1. cubic Mn3P [Pm-3m]: r2SCAN meta-GGA shear modulus G 78 GPa, elastic modulus 185 GPa
2. orthorhombic Au3Pd4V2 [Immm]: r2SCAN meta-GGA ΔH_f -0.21 eV/atom
3. CoAs2 [P21/c], no spin: r2SCAN+rVV10 density 7.61 g cm⁻³, E_coh 4.01 eV/atom; vs measured: CoAs2 (monoclinic, P21/c): density = 7.2 g/cm³ (298 K)
4. Sr2YAlO5 [P21]: r2SCAN meta-GGA net spin moment 0.00 μB/atom
5. tetragonal Pd4Ni3Mg [P4/mmm]: DFT (PBEsol) compression modulus 176 GPa
6. hexagonal Re2Cr2LiF15 [P6322], (10-10) facet: r2SCAN+U (remark: may be polar) E_surf 0.76 J m⁻²
7. cubic Sc2HgS4 [Fd-3m]: HSE06 hybrid DFT calculated band gap 1.13 eV
8. trigonal In2SiTe5 [P-3m1]: r2SCAN+rVV10 net spin moment 0.00 μB/atom
9. tetragonal Al2Fe2TbB [P4/mmm]: r2SCAN meta-GGA (remark: 4f moments left out) highest magnetic moment on any atom 1.80 μ_B, magnetization 0.00 T, magnitude of the spin polarisation P at the Fermi energy 0.00 %, E(lowest non-FM order) − E(FM) -56 meV per magnetic atom
10. trigonal Bi3SbTe6 [P-3m1]: r2SCAN+rVV10 net spin moment 0.00 μB/atom
11. trigonal SnPdFe2 [P3m1]: r2SCAN meta-GGA (remark: the magnetic order is undecided) net spin moment 1.38 μB/atom
12. TcAg2Zn [P-31m]: r2SCAN meta-GGA ΔH_f -0.01 eV/atom